{"compound": "TiNbMoSi", "space_group": "P4mm, tetragonal", "system": "cell parameters taken from TiNbMoGa", "method": "DFT (PBEsol)", "mean density of states in a window of roughly ±0.2 eV centred on EF [states/eV per atom]": 0.736, "average band velocity magnitude at EF [10⁵ m/s]": 3.202, "Drude ħω_p (rms average over x, y and z) [eV]": 4.096, "bare in-plane plasma frequency ωp,ab [eV]": 4.302, "Drude ħω_p (c-axis component) [eV]": 3.650, "ρ0λ averaged over transport directions [10⁻¹⁶ Ω m²]": 11.09}
{"compound": "HfAu2Al", "space_group": "Fm-3m, cubic", "method": "hybrid DFT (HSE06)", "mean density of states in a window of roughly ±0.2 eV centred on EF [states/eV per atom]": 0.253, "average band velocity magnitude at EF [10⁵ m/s]": 9.577}
{"compound": "SrCa2LaNi", "space_group": "P4/mmm", "system": "-2.25% biaxial strain in the (100) plane, other dimensions held", "method": "DFT (PBEsol)", "mean density of states in a window of roughly ±0.2 eV centred on EF [states/eV per atom]": 0.790, "strain energy Es [meV atom⁻¹]": 8.712, "mean in-plane stress σ∥ (positive = tensile) [GPa]": -1.908}
{"compound": "Ba2IrZnO6", "space_group": "Fm-3m, cubic", "system": "-2% (001) biaxial strain", "method": "vdW-DF-cx", "remark": "not the ground state", "mean density of states in a window of roughly ±0.2 eV centred on EF [states/eV per atom]": 0.441, "spin polarisation in the vicinity of the Fermi level [%]": 24.87, "maximum atom-resolved spin moment [μ_B]": 1.179}
{"compound": "ordered Sn0.5Ge0.4Si0.1", "space_group": "Imm2, orthorhombic", "system": "under 4 GPa", "method": "BLYP", "mean density of states in a window of roughly ±0.2 eV centred on EF [states/eV per atom]": 0.095}
{"compound": "Cr3Si-type Nb3Sb", "system": "+2.4% (110) biaxial strain", "method": "r2SCAN+SOC", "mean density of states in a window of roughly ±0.2 eV centred on EF [states/eV per atom]": 0.531, "strain energy Es [meV atom⁻¹]": 18.40, "mean in-plane stress σ∥ (positive = tensile) [GPa]": 6.420}
{"compound": "BaCaZn", "space_group": "P4/nmm", "method": "vdW-DF3-opt2", "mean density of states in a window of roughly ±0.2 eV centred on EF [states/eV per atom]": 0.920}
{"compound": "Cu2Ga3", "space_group": "P-3m1, trigonal", "system": "under uniaxial strain of +2.25% in the [0001] direction, other dimensions fixed", "method": "r2SCAN+D3(BJ)", "mean density of states in a window of roughly ±0.2 eV centred on EF [states/eV per atom]": 0.348}
{"compound": "WPt", "space_group": "Pmma, orthorhombic", "system": "cell parameters taken from TaPt", "method": "hybrid DFT (HSE06)", "mean density of states in a window of roughly ±0.2 eV centred on EF [states/eV per atom]": 0.463, "average band velocity magnitude at EF [10⁵ m/s]": 5.163}
{"compound": "Hf2GaC", "space_group": "P6_3/mmc, hexagonal", "method": "hybrid DFT (HSE06)", "mean density of states in a window of roughly ±0.2 eV centred on EF [states/eV per atom]": 0.214}
{"compound": "Sr2NiCuP2", "space_group": "P-6m2, hexagonal", "method": "AM05", "mean density of states in a window of roughly ±0.2 eV centred on EF [states/eV per atom]": 0.385}
{"compound": "Ta4AlW5", "space_group": "P4/mmm", "method": "optB88-vdW", "mean density of states in a window of roughly ±0.2 eV centred on EF [states/eV per atom]": 0.717}